Simulation summary

Within one-shot HSE06 on r2SCAN+rVV10 orbitals and geometries, a free-standing (010) slab of nonpolar orthorhombic (Pbcn) HfO2 with 6 cation layers (4.9 x 5.7 x 5.2 Å reference cell for hkl, uncovered surfaces) (remark: this method missed its lab check; the k-mesh can miss a band edge) is found to have an ionisation energy from the bulk band edge (mean of both faces) of 8.58 eV.
a Pca2_1 ZrO2 (001) slab in vacuum (6 cation layers) (polar c axis, 1×2 supercell, 2 OH⁻ adsorbed on the positive surface and as many H⁺ on the negative surface per 53 Å² cell) was studied in HSE06 on r2SCAN+rVV10 geometries (remark: not checked against measurements; sensitive to the arrangement of H; the k-mesh can miss a band edge), where its ionisation energy of the positively polarised face equals 7.53 eV, its E_vac − E_VBM at the negative polar surface equals 6.52 eV, its electron affinity (EA) on the face with positive polarisation charge equals 2.36 eV, its electron affinity E_vac − EC on the side with negative bound polarization charge equals 1.36 eV and its computed electronic band gap (counting any surface states) equals 5.2 eV.